scalar-relativistic CCSD(T) predicts that the isolated neutral Mn–W diatomic system (lowest electronic state found, relative to the separate atoms) (remark: not checked against measurements) has an interaction energy at a separation of 0.9 Å of 210.9 eV.
scalar-relativistic MP2 gives the isolated neutral Li–Pt diatomic system (lowest electronic state found, relative to the separate atoms) (remark: not checked against measurements) an interaction energy at a separation of 0.4 Å of 726.2 eV, an interaction energy at a separation of 0.45 Å of 518.6 eV, an interaction energy at a separation of 0.5 Å of 377.4 eV and an interaction energy at a separation of 0.6 Å of 210.2 eV.
scalar-relativistic MP2 predicts that the isolated neutral Nb–In diatomic system (lowest electronic state found, relative to the separate atoms) (remark: not checked against measurements) has an interaction energy at a separation of 0.9 Å of 355.6 eV, an interaction energy at a separation of 1 Å of 225.7 eV, an interaction energy at a separation of 1.1 Å of 148.0 eV, an interaction energy at a separation of 1.2 Å of 98.95 eV, an interaction energy at a separation of 1.3 Å of 66.61 eV and an interaction energy at a separation of 1.4 Å of 44.89 eV.
scalar-relativistic ωB97M-V gives an isolated pair of neutral As and Hg atoms (lowest electronic state found, relative to the separate atoms) (remark: not checked against measurements) an interaction energy at a separation of 2.4 Å of 0.341 eV, an interaction energy at a separation of 2.6 Å of 0.061 eV and an interaction energy at a separation of 2.8 Å of -0.032 eV.
scalar-relativistic r2SCAN gives the isolated neutral N–I diatomic system (lowest electronic state found, relative to the separate atoms) (remark: not checked against measurements) an interaction energy at a separation of 1.8 Å of -1.904 eV and an interaction energy at a separation of 2 Å of -2.214 eV.
scalar-relativistic PBE0 predicts that the isolated neutral F–Ru diatomic system (lowest electronic state found, relative to the separate atoms) (remark: not checked against measurements) has an interaction energy at a separation of 1.1 Å of 27.28 eV, an interaction energy at a separation of 1.2 Å of 14.66 eV, an interaction energy at a separation of 1.3 Å of 6.621 eV, an interaction energy at a separation of 1.4 Å of 1.738 eV, an interaction energy at a separation of 1.5 Å of -1.088 eV and an interaction energy at a separation of 1.6 Å of -2.622 eV.
scalar-relativistic MP2 predicts that an isolated pair of neutral Mo and Te atoms (lowest electronic state found, relative to the separate atoms) (remark: not checked against measurements) has an interaction energy at a separation of 1.4 Å of 50.90 eV, an interaction energy at a separation of 1.5 Å of 33.33 eV, an interaction energy at a separation of 1.6 Å of 20.69 eV, an interaction energy at a separation of 1.8 Å of 6.676 eV, an interaction energy at a separation of 2 Å of 0.831 eV and an interaction energy at a separation of 2.2 Å of -1.410 eV.
scalar-relativistic Hartree-Fock gives the isolated neutral Li–Rh diatomic system (lowest electronic state found, relative to the separate atoms) (remark: not checked against measurements) an interaction energy at a separation of 0.35 Å of 811.8 eV, an interaction energy at a separation of 0.4 Å of 569.5 eV, an interaction energy at a separation of 0.45 Å of 407.8 eV, an interaction energy at a separation of 0.5 Å of 298.3 eV, an interaction energy at a separation of 0.6 Å of 169.3 eV and an interaction energy at a separation of 0.7 Å of 101.7 eV.
scalar-relativistic MP2 predicts that the isolated neutral Se–Tl diatomic system (lowest electronic state found, relative to the separate atoms) (remark: not checked against measurements; lacks spin-orbit coupling, which matters here) has an interaction energy at a separation of 1.8 Å of 4.215 eV, an interaction energy at a separation of 2 Å of -0.272 eV and an interaction energy at a separation of 2.2 Å of -2.013 eV.
scalar-relativistic MP2 predicts that the isolated neutral Al–Zn diatomic system (lowest electronic state found, relative to the separate atoms) (remark: not checked against measurements) has an interaction energy at a separation of 1.8 Å of 2.672 eV, an interaction energy at a separation of 2 Å of 0.941 eV, an interaction energy at a separation of 2.2 Å of 0.137 eV and an interaction energy at a separation of 2.4 Å of -0.186 eV.
scalar-relativistic MP2 gives an isolated pair of neutral Mg atoms (lowest electronic state found, relative to the separate atoms) (remark: not checked against measurements) an interaction energy at a separation of 1.4 Å of 12.51 eV, an interaction energy at a separation of 1.5 Å of 10.00 eV, an interaction energy at a separation of 1.6 Å of 8.069 eV, an interaction energy at a separation of 1.8 Å of 5.310 eV, an interaction energy at a separation of 2 Å of 3.416 eV and an interaction energy at a separation of 2.2 Å of 2.036 eV.
scalar-relativistic MP2 gives the isolated neutral Ne–Rb diatomic system (lowest electronic state found, relative to the separate atoms) (remark: not checked against measurements) an interaction energy at a separation of 0.2 Å of 7142.7 eV, an interaction energy at a separation of 0.25 Å of 4512.3 eV, an interaction energy at a separation of 0.3 Å of 2963.7 eV, an interaction energy at a separation of 0.35 Å of 2019.1 eV, an interaction energy at a separation of 0.4 Å of 1425.7 eV and an interaction energy at a separation of 0.45 Å of 1041.5 eV.
scalar-relativistic Hartree-Fock predicts that the isolated neutral Pd–Os diatomic system (lowest electronic state found, relative to the separate atoms) (remark: not checked against measurements) has an interaction energy at a separation of 0.9 Å of 412.7 eV and an interaction energy at a separation of 1 Å of 249.3 eV.
scalar-relativistic Hartree-Fock gives the isolated neutral Pd–Lu diatomic system (lowest electronic state found, relative to the separate atoms) (remark: not checked against measurements) an interaction energy at a separation of 1.4 Å of 32.64 eV, an interaction energy at a separation of 1.5 Å of 20.01 eV, an interaction energy at a separation of 1.6 Å of 11.87 eV, an interaction energy at a separation of 1.8 Å of 3.497 eV, an interaction energy at a separation of 2 Å of 0.254 eV and an interaction energy at a separation of 2.2 Å of -0.912 eV.
scalar-relativistic Hartree-Fock predicts that the isolated neutral Zn–Kr diatomic system (lowest electronic state found, relative to the separate atoms) (remark: not checked against measurements) has an interaction energy at a separation of 0.25 Å of 10953.9 eV, an interaction energy at a separation of 0.3 Å of 7149.4 eV, an interaction energy at a separation of 0.35 Å of 4740.2 eV, an interaction energy at a separation of 0.4 Å of 3298.7 eV, an interaction energy at a separation of 0.45 Å of 2377.1 eV and an interaction energy at a separation of 0.5 Å of 1729.8 eV.
scalar-relativistic MP2 gives the isolated neutral Al–V diatomic system (lowest electronic state found, relative to the separate atoms) (remark: not checked against measurements) an interaction energy at a separation of 0.45 Å of 876.9 eV, an interaction energy at a separation of 0.5 Å of 646.2 eV, an interaction energy at a separation of 0.6 Å of 380.6 eV, an interaction energy at a separation of 0.7 Å of 244.9 eV, an interaction energy at a separation of 0.8 Å of 162.7 eV and an interaction energy at a separation of 0.9 Å of 106.0 eV.
scalar-relativistic PBE0 predicts that the isolated neutral Fe–Pt diatomic system (lowest electronic state found, relative to the separate atoms) (remark: not checked against measurements) has an interaction energy at a separation of 0.3 Å of 11046.7 eV, an interaction energy at a separation of 0.35 Å of 7299.9 eV, an interaction energy at a separation of 0.4 Å of 4940.9 eV, an interaction energy at a separation of 0.45 Å of 3460.2 eV, an interaction energy at a separation of 0.5 Å of 2490.7 eV and an interaction energy at a separation of 0.6 Å of 1341.4 eV.
scalar-relativistic r2SCAN gives the isolated neutral Se–Bi diatomic system (lowest electronic state found, relative to the separate atoms) (remark: not checked against measurements; lacks spin-orbit coupling, which matters here) an interaction energy at a separation of 1.1 Å of 159.9 eV, an interaction energy at a separation of 1.2 Å of 104.3 eV, an interaction energy at a separation of 1.3 Å of 68.68 eV, an interaction energy at a separation of 1.4 Å of 45.15 eV, an interaction energy at a separation of 1.5 Å of 29.23 eV and an interaction energy at a separation of 1.6 Å of 18.31 eV.
scalar-relativistic PBE0 predicts that the isolated neutral C–Sc diatomic system (lowest electronic state found, relative to the separate atoms) (remark: not checked against measurements) has an interaction energy at a separation of 0.35 Å of 828.0 eV, an interaction energy at a separation of 0.4 Å of 597.1 eV, an interaction energy at a separation of 0.45 Å of 445.3 eV, an interaction energy at a separation of 0.5 Å of 339.1 eV, an interaction energy at a separation of 0.6 Å of 196.5 eV and an interaction energy at a separation of 0.7 Å of 110.1 eV.
scalar-relativistic CCSD(T) predicts that the isolated neutral In–Xe diatomic system (lowest electronic state found, relative to the separate atoms) (remark: not checked against measurements) has an interaction energy at a separation of 1.2 Å of 134.8 eV, an interaction energy at a separation of 1.3 Å of 91.57 eV, an interaction energy at a separation of 1.4 Å of 63.55 eV, an interaction energy at a separation of 1.5 Å of 44.80 eV, an interaction energy at a separation of 1.6 Å of 31.91 eV and an interaction energy at a separation of 1.8 Å of 16.49 eV.
scalar-relativistic LDA predicts that the isolated neutral Fe–Ru diatomic system (lowest electronic state found, relative to the separate atoms) (remark: not checked against measurements) has an interaction energy at a separation of 2 Å of -4.681 eV.
scalar-relativistic PBE0 predicts that the isolated neutral C–Ba diatomic system (lowest electronic state found, relative to the separate atoms) (remark: not checked against measurements) has an interaction energy at a separation of 1 Å of 62.39 eV, an interaction energy at a separation of 1.1 Å of 38.10 eV, an interaction energy at a separation of 1.2 Å of 22.64 eV, an interaction energy at a separation of 1.3 Å of 13.00 eV, an interaction energy at a separation of 1.4 Å of 6.982 eV and an interaction energy at a separation of 1.5 Å of 3.214 eV.
scalar-relativistic MP2 gives an isolated pair of neutral Se and Xe atoms (lowest electronic state found, relative to the separate atoms) (remark: not checked against measurements) an interaction energy at a separation of 0.8 Å of 555.0 eV, an interaction energy at a separation of 0.9 Å of 346.7 eV, an interaction energy at a separation of 1 Å of 225.4 eV, an interaction energy at a separation of 1.1 Å of 151.4 eV, an interaction energy at a separation of 1.2 Å of 103.4 eV and an interaction energy at a separation of 1.3 Å of 70.87 eV.
scalar-relativistic r2SCAN predicts that an isolated pair of neutral Ti and Se atoms (lowest electronic state found, relative to the separate atoms) (remark: not checked against measurements) has an interaction energy at a separation of 0.6 Å of 713.0 eV, an interaction energy at a separation of 0.7 Å of 434.2 eV and an interaction energy at a separation of 0.8 Å of 276.3 eV.
scalar-relativistic LDA gives the isolated neutral He–Cl diatomic system (lowest electronic state found, relative to the separate atoms) (remark: not checked against measurements) an interaction energy at a separation of 1.2 Å of 5.198 eV, an interaction energy at a separation of 1.3 Å of 3.537 eV, an interaction energy at a separation of 1.4 Å of 2.372 eV, an interaction energy at a separation of 1.5 Å of 1.561 eV, an interaction energy at a separation of 1.6 Å of 1.005 eV and an interaction energy at a separation of 1.8 Å of 0.376 eV.
scalar-relativistic r2SCAN gives the isolated neutral Ne–Mg diatomic system (lowest electronic state found, relative to the separate atoms) (remark: not checked against measurements) an interaction energy at a separation of 2.4 Å of 0.319 eV, an interaction energy at a separation of 2.6 Å of 0.207 eV, an interaction energy at a separation of 2.8 Å of 0.129 eV, an interaction energy at a separation of 3 Å of 0.076 eV and an interaction energy at a separation of 3.25 Å of 0.036 eV.
scalar-relativistic Hartree-Fock gives the isolated neutral Kr–W diatomic system (lowest electronic state found, relative to the separate atoms) (remark: not checked against measurements) an interaction energy at a separation of 0.35 Å of 9075.0 eV, an interaction energy at a separation of 0.4 Å of 6215.9 eV, an interaction energy at a separation of 0.45 Å of 4390.1 eV, an interaction energy at a separation of 0.5 Å of 3144.7 eV, an interaction energy at a separation of 0.6 Å of 1646.9 eV and an interaction energy at a separation of 0.7 Å of 929.5 eV.
scalar-relativistic LDA gives the isolated neutral Al–Tc diatomic system (lowest electronic state found, relative to the separate atoms) (remark: not checked against measurements) an interaction energy at a separation of 0.2 Å of 10241.5 eV, an interaction energy at a separation of 0.25 Å of 6276.5 eV, an interaction energy at a separation of 0.3 Å of 4094.1 eV, an interaction energy at a separation of 0.35 Å of 2825.0 eV, an interaction energy at a separation of 0.4 Å of 2032.3 eV and an interaction energy at a separation of 0.45 Å of 1474.8 eV.
scalar-relativistic ωB97M-V predicts that the isolated neutral H–Ni diatomic system (lowest electronic state found, relative to the separate atoms) (remark: not checked against measurements) has an interaction energy at a separation of 0.05 Å of 5570.8 eV, an interaction energy at a separation of 0.07 Å of 3514.6 eV, an interaction energy at a separation of 0.1 Å of 2074.1 eV, an interaction energy at a separation of 0.125 Å of 1459.7 eV, an interaction energy at a separation of 0.15 Å of 1078.2 eV and an interaction energy at a separation of 0.2 Å of 636.6 eV.
scalar-relativistic r2SCAN gives the isolated neutral P–Ar diatomic system (lowest electronic state found, relative to the separate atoms) (remark: not checked against measurements) an interaction energy at a separation of 1.6 Å of 7.156 eV, an interaction energy at a separation of 1.8 Å of 3.862 eV, an interaction energy at a separation of 2 Å of 2.524 eV, an interaction energy at a separation of 2.2 Å of 2.011 eV, an interaction energy at a separation of 2.4 Å of 1.147 eV and an interaction energy at a separation of 2.6 Å of 0.630 eV.
scalar-relativistic ωB97M-V predicts that an isolated pair of neutral N and P atoms (lowest electronic state found, relative to the separate atoms) (remark: not checked against measurements) has an interaction energy at a separation of 0.35 Å of 752.4 eV, an interaction energy at a separation of 0.4 Å of 532.2 eV, an interaction energy at a separation of 0.45 Å of 386.8 eV, an interaction energy at a separation of 0.5 Å of 288.8 eV, an interaction energy at a separation of 0.6 Å of 173.1 eV and an interaction energy at a separation of 0.7 Å of 110.8 eV.
scalar-relativistic Hartree-Fock gives the isolated neutral Kr–In diatomic system (lowest electronic state found, relative to the separate atoms) (remark: not checked against measurements) an interaction energy at a separation of 2.2 Å of 3.481 eV, an interaction energy at a separation of 2.4 Å of 1.969 eV, an interaction energy at a separation of 2.6 Å of 1.141 eV, an interaction energy at a separation of 2.8 Å of 0.670 eV, an interaction energy at a separation of 3 Å of 0.396 eV and an interaction energy at a separation of 3.25 Å of 0.205 eV.